Calculated properties

## Ba2CoMoO6 (Fm-3m), (210) surface
r2SCAN results
surface formation energy: 1.01 J m⁻²

## CaCd7O8 (P-6m2), (11-20) surface
r2SCAN results
surface formation energy: 0.92 J m⁻²

## KCu3S2 (C2/m), (111) surface
r2SCAN+rVV10 results
surface formation energy: 0.53 J m⁻²

## trigonal La8Ti8NbSb7O48 (P312, no. 149), (0001) surface plane
r2SCAN results
surface formation energy: 1.22 J m⁻²

## orthorhombic Ca3Ni4Ge4 (Immm, no. 71), (107) surface plane, no spin
r2SCAN results
surface formation energy: 1.03 J m⁻²

## monoclinic FeNi5 (C2/m, no. 12), (101) surface plane
r2SCAN results
surface formation energy: 2.21 J m⁻²

## cubic EuRh3B (Pm-3m, no. 221), (111) surface plane
r2SCAN+rVV10 results
surface formation energy: 2.16 J m⁻²

## rhombohedral MgTiMo(PO4)3 (R3c, no. 161), (11-20) surface plane
r2SCAN+U results
surface formation energy: 1.29 J m⁻²

## orthorhombic V20FeSi4C7 (Cmm2, no. 35), (201) surface plane
r2SCAN results
surface formation energy: 2.70 J m⁻²

## orthorhombic Ca2HfO4 (Pbam, no. 55), (101) surface plane
r2SCAN results
surface formation energy: 1.25 J m⁻²

## Ti2Mn4Al3 (P-3m1), (11-20) surface
r2SCAN results
surface formation energy: 1.69 J m⁻²

## Zr3GaC (Cmcm), (021) surface
r2SCAN results
surface formation energy: 2.08 J m⁻²

## rhombohedral TcFe12 (R-3, no. 148), (52-70) surface plane
r2SCAN results
surface formation energy: 2.54 J m⁻²

## triclinic CoIn3Al8Sb12 (P1, no. 1), (110) surface plane
r2SCAN+rVV10 results
surface formation energy: 0.83 J m⁻²

## TeSe2 (R-3m), (0001) surface
r2SCAN+D4 results
surface formation energy: 0.14 J m⁻²

## orthorhombic ScPtGe (Pnma, no. 62), (101) surface plane
r2SCAN results
surface formation energy: 1.35 J m⁻²